## ScHfFeCo in P4mm
r²SCAN results
CIELAB lightness L*: 75
a* coordinate in CIELAB color space: 0.00
b*: 2
C*ab: 2